Calculated properties

MS-B86bl run on RhAuCu4 (space group F-43m) finished: electronic density of states near the Fermi level (within about 0.2 eV) = 0.414 states/eV per atom
LDA run on ordered Mo0.25W0.75 (space group P4/mmm) finished: electronic density of states near the Fermi level (within about 0.2 eV) = 0.504 states/eV per atom, average electron speed at the Fermi level = 5.560 10⁵ m/s
r2SCAN+SOC run on TaNbMo2P4 (space group Pmm2) finished: electronic density of states near the Fermi level (within about 0.2 eV) = 0.411 states/eV per atom
r2SCAN+D3(BJ)-ATM run on Mg2PtSi (space group P63/mmc), using the Mg2PtAl cell parameters finished: electronic density of states near the Fermi level (within about 0.2 eV) = 0.223 states/eV per atom
HLE17 run on CaZrIr2 (space group P4/mmm) (remark: doubtful) finished: electronic density of states near the Fermi level (within about 0.2 eV) = 0.385 states/eV per atom, average electron speed at the Fermi level = 4.720 10⁵ m/s
mBEEF run on Ba2TiSnS6 (space group Fm-3m) finished: electronic density of states near the Fermi level (within about 0.2 eV) = 0.190 states/eV per atom
HSE run on LaAu3B (space group Pm-3m) finished: electronic density of states near the Fermi level (within about 0.2 eV) = 0.374 states/eV per atom, shear modulus (VRH average) = 17.22 GPa, Young's modulus E in the Hill approximation = 49.29 GPa, elastic modulus C11 = 179.9 GPa, elastic modulus C12 = 88.29 GPa, elastic modulus C44 = 7.68 GPa
r2SCAN+SOC run on V4NbSi4 (space group I4/m) finished: electronic density of states near the Fermi level (within about 0.2 eV) = 0.715 states/eV per atom
PBEsol+SOC run on rock-salt InSe (space group Fm-3m) finished: electronic density of states near the Fermi level (within about 0.2 eV) = 0.505 states/eV per atom, average electron speed at the Fermi level = 8.416 10⁵ m/s
rSCAN run on RuIr2 (space group I4/mmm) finished: electronic density of states near the Fermi level (within about 0.2 eV) = 0.811 states/eV per atom, average electron speed at the Fermi level = 6.685 10⁵ m/s
LDA run on NbNiSn (space group F-43m), at 3 GPa finished: electronic density of states near the Fermi level (within about 0.2 eV) = 1.194 states/eV per atom, average electron speed at the Fermi level = 2.362 10⁵ m/s
r²SCAN run on SrIrCuZn (space group R3m), -1% uniaxial strain along [1-100] finished: electronic density of states near the Fermi level (within about 0.2 eV) = 0.424 states/eV per atom, average electron speed at the Fermi level = 5.065 10⁵ m/s, strain energy per atom = 0.890 meV/atom, tension-positive uniaxial stress = -1.366 GPa
optB88-vdW run on Ta2WNb2C5 (space group P3m1) finished: electronic density of states near the Fermi level (within about 0.2 eV) = 0.668 states/eV per atom
GGA-PBEsol run on D019 WCo3 (space group P63/mmc), (10-10) biaxial strain, ε = -3% finished: electronic density of states near the Fermi level (within about 0.2 eV) = 0.862 states/eV per atom, spin polarization ratio near the Fermi energy = -2.27 %, maximum site-projected spin moment = 0.153 μ_B, strain energy per atom = 39.88 meV/atom, half-trace of the in-plane stress tensor (compression negative) = -19.63 GPa
SOGGA run on MgTi2Au3 (space group P4/mmm) finished: electronic density of states near the Fermi level (within about 0.2 eV) = 0.952 states/eV per atom, spin polarization ratio near the Fermi energy = -1.60 %, maximum site-projected spin moment = 0.304 μ_B
r²SCAN run on K (space group Im-3m) finished: electronic density of states near the Fermi level (within about 0.2 eV) = 0.708 states/eV per atom, average electron speed at the Fermi level = 8.887 10⁵ m/s, isotropically averaged Drude plasma energy = 4.242 eV, ρ_0λ averaged over transport directions = 22.92 10⁻¹⁶ Ω m² [experimental value: plasma energy 3.94 eV (from optical plasma edge, core polarisation neglected)]